Computed values

* Y₂ZrIr₃ (space group P6₃/mmc, no. 194), (101̄0) slab, 4.9 Å film: r2SCAN+SOC (remark: doubtful: it includes the strain energy of another functional's geometry) surface energy 1.87 J/m2
* TiNb₂Mo₃ (space group Cmm2, no. 35), (100) slab, 9.5 Å film: HSE03 calculated band-gap energy 0.00 eV
* FeCoNi₅Pt (space group Immm, no. 71): rVV10 density of states within about 0.4 eV of the Fermi energy 1.219 states/eV per atom, spin polarization near the Fermi level -65.34 %, largest atomic spin magnetic moment 2.851 μB
* Sc8C3Se3O (space group R-3m), neutral N interstitial, 30-atom cell: PBEsol density of states within about 0.4 eV of the Fermi energy 0.296 states/eV per atom
* CdO, (101)-oriented slab, about 10 Å thick, with Mg for the outermost Cd: PBEsol calculated direct gap Eg,dir 1.035 eV
* Pt₆Ni₅P (space group Immm, no. 71), Pd_Ni (site 3 of 3), 10% Pd: r2SCAN+rVV10 density of states within about 0.4 eV of the Fermi energy 0.817 states/eV per atom, spin polarization near the Fermi level -55.48 %, net spin magnetization integrated over the cell 10.75 μB, largest atomic spin magnetic moment 1.094 μB
* Co₃GaAl₃ (space group R3̄m, no. 166), Al_Ga⁰, 28-atom cell: HSE12s density of states within about 0.4 eV of the Fermi energy 0.204 states/eV per atom, spin polarization near the Fermi level 11.03 %, net spin magnetization integrated over the cell 16.64 μB, largest atomic spin magnetic moment 1.565 μB
* ScAgTe₂O₈ (space group Cmmm, no. 65), (010) slab, 3.6 Å film: HSEsol valence band maximum below the vacuum level 6.45 eV
* Mn₂AlB₂ (space group P4/mbm, no. 127), Re_Mn, 1 in 12: PBEsol substitution energy 0.75 eV
* CaY₃Zr₂N₆ (space group C2/m, no. 12), (100) slab, 7.1 Å film: r²SCAN average nearest-neighbor distance 2.285 Å, film thickness (nucleus to nucleus) 4.827 Å, minimum nearest-neighbour distance 2.108 Å
* Y6Ni2Li3CuAl6 (space group P-6): PBEsol volume per atom 19.3 Å³ per atom
* NiV₂O₆ (space group Amm2, no. 38), (010) slab, 10.7 Å film: mBEEF conduction band minimum below the vacuum level 6.63 eV
* YIrGa (space group Pnma): r²SCAN volume per atom 19.0 Å³ per atom
* ZrTiPd (space group I4mm, no. 107), (100) slab, 7.9 Å film: optPBE-vdW E_vac − EF 3.93 eV
* ScIr₂Ga₇ (space group Fmmm, no. 69), Al_Ga (4-fold site), 1 in 21: SevenNet-l3i5 (machine-learned potential) substitution energy -0.27 eV
* Ag₃SeF₂ (space group Immm, no. 71): PBEsol (remark: without LO-TO splitting) highest-frequency Γ mode without LO–TO splitting 241 cm-1
* Sr2CaAu2 (space group P4/mbm), Sc substituting for Ca, 1 in 6: LDA (remark: doubtful: it includes the strain energy of another functional's geometry) substitution energy 0.68 eV
* Ta3V7Ge6 (space group P-62m): AM05 density of states within about 0.4 eV of the Fermi energy 0.736 states/eV per atom
* TiVNi2Si3Ge (space group C2/m): r²SCAN density 6.184 g/cm³, average nearest-neighbor distance 2.517 Å, length of lattice vector a 6.920 Å, cell parameter along the b axis 7.315 Å, lattice parameter c 5.240 Å, angle β between the conventional lattice vectors a and c 130.9 degrees
* ordered Mg₀.₅Cd₀.₂₅Hg₀.₂₅Te (space group I4̄, no. 82), V_Mg⁰ (site 2 of 2), 32-atom cell, from the pure elements: vdW-DF-cx (remark: doubtful: it includes the strain energy of another functional's geometry) formation energy 3.61 eV
* alpha-Na₂UO₄, Ca_Na, 1 in 8: DD-RSH-CAM net spin magnetization integrated over the cell 1 μB
* Ga₄BP₅ (space group R3m, no. 160), V_P⁰ (site 1 of 5), 40-atom cell: r²SCAN net spin magnetization integrated over the cell 1 μB, largest atomic spin magnetic moment 0.217 μB
* Sc₅Bi₄Te (space group I4/m, no. 87), (100) slab, 9.3 Å film: r²SCAN average nearest-neighbor distance 2.898 Å, film thickness (nucleus to nucleus) 8.947 Å, minimum nearest-neighbour distance 2.819 Å
* Ta₂NbRu₂Cu (space group P4mm, no. 99): HSE06 density of states within about 0.2 eV of the Fermi energy 0.456 states/eV per atom
* YCu₃Al₂ (space group P6/mmm, no. 191), Y_Al⁰, 54-atom cell, from the pure elements: HSE06 (remark: doubtful: it includes the strain energy of another functional's geometry) formation energy 2.01 eV
* Ti₂Ta (space group P2₁/m, no. 11), Ag_Ti (site 1 of 8), 1 in 32: PBEsol density of states within about 0.4 eV of the Fermi energy 1.536 states/eV per atom
* Mg₂MnIr₅B₂ (space group P4/mbm, no. 127), B_Mn⁰, 40-atom cell: HSE06 (remark: not the ground state) density of states within about 0.4 eV of the Fermi energy 0.234 states/eV per atom, spin polarization near the Fermi level 10.30 %, net spin magnetization integrated over the cell 11.48 μB, largest atomic spin magnetic moment 4.003 μB
* Bi₅SbSe₂Te₇ (space group P1, no. 1), Biᵢ⁰, 30-atom cell, from the pure elements: rVV10 formation energy 2.09 eV
* In₂Te₃ (space group Cm, no. 8), As_Te (3-fold site), 1 in 21: LDA (remark: doubtful: it includes the strain energy of another functional's geometry) substitution energy 0.51 eV
* TeS (space group C2, no. 5): r2SCAN+D3(BJ)-ATM+SOC volume per atom 29.5 Å³ per atom
* NbIr (space group P4/mmm), Sc substituting for Ir, 1 in 16: PET-OMAD-S (machine-learned potential) substitution energy 1.24 eV
* Ca₃Co₂O₆ (space group R3̄c, no. 167), Pt_Co (site 1 of 2), 1 in 8: PBEsol density of states within about 0.4 eV of the Fermi energy 0.339 states/eV per atom, spin polarization near the Fermi level -72.37 %, net spin magnetization integrated over the cell 11 μB, largest atomic spin magnetic moment 2.640 μB